Calculated properties

| Compound | Symmetry | Case | Functional | Remark | Debye temperature derived from elastic moduli [K] |
|---|---|---|---|---|---|
| Au₂Pd₃Ti | Cmmm | - | DFT (PBEsol) | - | 308.5 |
| SnHf₂O | Cc | - | DFT (PBEsol) | doubtful: it relaxed to a cell whose proportions differ from the given one's by over 8% | 266.2 |
| Pd₃CaGe | Imma | on the lattice of BaPd3Ge | DFT (PBEsol) | - | 227.8 |
| BiGaPt₂Hf₂ | P4̄m2 | - | DFT (PBEsol) | - | 252.6 |
| Ag3TaSSe3 | R3m | - | DFT (PBEsol) | - | 162.1 |
| Nb₆Ti₂Zr | C2/m | - | r2SCAN meta-GGA | - | 238.6 |
| Hg₅Zn₃Se₄Te₄ | P3m1 | Cm order with 50% unlike pairs | PET-MAD-S 1.6 (machine-learned potential) | - | 162.0 |
| Bi₂ZrTi₃P₂ | P6̄m2 | P3m1 order with 23% unlike pairs | DFT (PBEsol) | - | 350.0 |
| AlYBaO₄ | I4mm | - | r2SCAN meta-GGA | - | 512.5 |
| NiPtTi₂Ge₂ | R3m | - | r2SCAN meta-GGA | - | 394.2 |
| ordered Sr₀.₅Ca₀.₅N₂ | C2 | - | DFT (PBEsol) | - | 421.8 |
| Pd₅Ir₃ | C2/c | - | PET-MAD-S 1.6 (machine-learned potential) | - | 296.2 |
| Rb4ZrTiAs4 | I222 | - | HSE06 hybrid DFT | - | 155.0 |
| GaIn₂BAs₄ | I4̄2m | - | r2SCAN meta-GGA | - | 323.9 |
| PdK₂S₂ | Cmc2₁ | - | r2SCAN meta-GGA | - | 242.0 |
| ordered Hf₀.₅Zr₀.₅O₂ | Pm | - | WC | - | 455.9 |